[r²SCAN, for the best-conducting or the mean polarisation] orthorhombic Ca7Bi3O2 (calcium bismuth oxide) in #65 (remark: above a zero of ε1 at 1.25 eV that is too damped to count): E_pl of the lowest plasmon mode (best-conducting or average polarization) = 8.93 eV